Within HSE, K2Tl2Se3S (Fmm2, No. 42) (remark: doubtful: it includes the strain energy of another functional's geometry) is found to have an energy of mixing ΔE_mix (reference states: KTlSe2 and KTlS2, both in space group I4/mcm) of 3.349 meV atom⁻¹.